With DFT-PBEsol, we obtain for LiThNSe [R-3m] (remark: without LO-TO splitting) a top zone-centre optical mode of 557 cm-1.